We ran HSE on a neutral Se-on-Te antisite in Hg3SSeTe [Imm2] (30-atom cell, from the pure elements) (remark: doubtful: it includes the strain energy of another functional's geometry) and found that its E_form is -0.1 eV.